With r2SCAN meta-GGA, we obtain for monoclinic KLi$_2$RhF$_6$ (C2/c) an electrons per atom (filled shells, K 3p) of 6.0, a band centre from the valence band top (filled shells, K 3p) of -12.21 eV, an electrons per atom (filled shells, Rh 4d) of 7.1, a band centre from the valence band top (filled shells, Rh 4d) of -1.75 eV, an electrons per atom (filled shells, F 2p) of 5.7 and a band centre from the valence band top (filled shells, F 2p) of -4.15 eV.